HSE06//r2SCAN+rVV10 predicts that HF/Si(100) at a coverage of 1.7 HF per nm², starting from the clean p(2×2) buckled-dimer surface (1.18 nm² cell) (remark: r2SCAN+rVV10 missed its lab check on level shifts) has a vacuum-level shift ΔE_vac from the unmodified surface, with the slab-interior potential as reference of 0.23 eV. r2SCAN+rVV10 gives initially bare monoclinic HfO2(-111), after replacing 0.8 O per nm² by 2 Br each (1.31 nm² cell) a vacuum-level shift ΔE_vac from the unmodified surface, with the slab-interior potential as reference of 0.41 eV. rev-vdW-DF2//r2SCAN+rVV10 predicts that initially bare a-Al2O3 with 2.7 HCl adsorbed per nm² (1.11 nm² cell) (remark: a rebuilt layer, which a real surface needn't reach; one patch of a glass that a learned potential made) has a vacuum-level shift ΔE_vac from the unmodified surface, with the slab-interior potential as reference of 0.04 eV. HSE06//r2SCAN+rVV10 predicts that HCl-covered GaN(10-10) (6.1 HCl/nm², initially bare) (0.99 nm² cell) has a vacuum-level shift ΔE_vac from the unmodified surface, with the slab-interior potential as reference of 1.84 eV. HSE06//r2SCAN+rVV10 gives the β-Si3N4(0001) surface with NH2 and NH densities of 6.0 and 6.0 per nm², after 5.3 HCl per nm² were adsorbed (1.50 nm² cell) a vacuum-level shift ΔE_vac from the unmodified surface, with the slab-interior potential as reference of 1.50 eV. rev-vdW-DF2//r2SCAN+rVV10 predicts that GaAs(110) + 5.9 Cl/nm² (adsorbed on the bare surface) (1.35 nm² cell) (remark: a rebuilt layer, which a real surface needn't reach; r2SCAN+rVV10 missed its lab check on level shifts) has a vacuum-level shift ΔE_vac from the unmodified surface, with the slab-interior potential as reference of 1.32 eV. RPBE//r2SCAN+rVV10 gives a rearranged F-bearing amorphous SiO2 surface in which 0.7 O atoms per nm² have each been replaced by 2 F (1.45 nm² cell) (remark: one patch of a glass that a learned potential made) a vacuum-level shift ΔE_vac from the unmodified surface, with the slab-interior potential as reference of -0.01 eV. RPBE//r2SCAN+rVV10 predicts that HF/Ge(100) at a coverage of 4.7 HF per nm², starting from the clean p(2×2) buckled-dimer surface (1.28 nm² cell) (remark: a rebuilt layer, which a real surface needn't reach; r2SCAN+rVV10 missed its lab check on level shifts) has a vacuum-level shift ΔE_vac from the unmodified surface, with the slab-interior potential as reference of 0.56 eV. r2SCAN+rVV10 predicts that initially bare InP(110), after adsorbing 8.2 Cl per nm² (1.47 nm² cell) (remark: a rebuilt layer, which a real surface needn't reach; this method missed its lab check on level shifts) has a vacuum-level shift ΔE_vac from the unmodified surface, with the slab-interior potential as reference of 1.57 eV. rev-vdW-DF2//r2SCAN+rVV10 predicts that initially bare amorphous InGaZnO4, after replacing 6.0 O per nm² by 2 F each (1.16 nm² cell) (remark: one patch of a glass that a learned potential made) has a vacuum-level shift ΔE_vac from the unmodified surface, with the slab-interior potential as reference of 0.33 eV. HSE06//r2SCAN+rVV10 predicts that initially adsorbate-free anatase TiO2(101) with 0.9 × 10¹⁴ O atoms/cm² replaced, 2 F for each O (1.16 nm² cell) has a vacuum-level shift ΔE_vac from the unmodified surface, with the slab-interior potential as reference of 0.41 eV. RPBE//r2SCAN+rVV10 gives initially bare Si0.5Ge0.5(100), with buckled dimers (p(2×2)), after adsorbing 4.9 F per nm² (1.23 nm² cell) (remark: a rebuilt layer, which a real surface needn't reach; one random arrangement of the alloy; r2SCAN+rVV10 missed its lab check on level shifts) a vacuum-level shift ΔE_vac from the unmodified surface, with the slab-interior potential as reference of 0.74 eV. RPBE//r2SCAN+rVV10 predicts that HBr-covered MgO(100) (2.8 HBr/nm², initially bare) (1.41 nm² cell) (remark: a rebuilt layer, which a real surface needn't reach) has a vacuum-level shift ΔE_vac from the unmodified surface, with the slab-interior potential as reference of 1.88 eV. rev-vdW-DF2//r2SCAN+rVV10 gives AlN(10-10), with one F on each top Al and one H on each top N, after replacing 3.2 N per nm² by 3 F each (0.93 nm² cell) (remark: a rebuilt layer, which a real surface needn't reach) a vacuum-level shift ΔE_vac from the unmodified surface, with the slab-interior potential as reference of 1.12 eV. r2SCAN+rVV10 predicts that the restructured bare (010) surface of β-Ga2O3 following adsorption of 10.2 hydrogen atoms per square nanometer (1.37 nm² cell) (remark: a rebuilt layer, which a real surface needn't reach) has a vacuum-level shift ΔE_vac from the unmodified surface, with the slab-interior potential as reference of -1.56 eV. HSE06//r2SCAN+rVV10 predicts that monoclinic ZrO2 with 10.5 S-for-O substitutions per nm² on its originally clean (-111) facet (1.33 nm² cell) (remark: a rebuilt layer, which a real surface needn't reach) has a vacuum-level shift ΔE_vac from the unmodified surface, with the slab-interior potential as reference of 1.26 eV. rev-vdW-DF2//r2SCAN+rVV10 predicts that a rearranged form of fluorinated wurtzite ZnO(10-10), with F, after adsorbing 3.0 HF per nm² (1.34 nm² cell) (remark: a rebuilt layer, which a real surface needn't reach) has a vacuum-level shift ΔE_vac from the unmodified surface, with the slab-interior potential as reference of -0.48 eV. rev-vdW-DF2//r2SCAN+rVV10 predicts that 4H-SiC(0001), with one H on each top Si atom, after adsorbing 1.0 HF per nm² (0.98 nm² cell) (remark: a rebuilt layer, which a real surface needn't reach; on the hexagonally stacked one of this polytype's two terraces; r2SCAN+rVV10 missed its lab check on level shifts) has a vacuum-level shift ΔE_vac from the unmodified surface, with the slab-interior potential as reference of 0.10 eV. RPBE//r2SCAN+rVV10 gives initially bare bixbyite In2O3(111), after adsorbing 3.4 HBr per nm² (1.78 nm² cell) a vacuum-level shift ΔE_vac from the unmodified surface, with the slab-interior potential as reference of 0.88 eV. RPBE//r2SCAN+rVV10 gives hydroxylated rutile SnO2(110), with 4.7 terminal OH and 4.7 bridging OH per nm², after adsorbing 0.8 HCl per nm² (1.29 nm² cell) (remark: sensitive to the slab's thickness) a vacuum-level shift ΔE_vac from the unmodified surface, with the slab-interior potential as reference of 0.03 eV.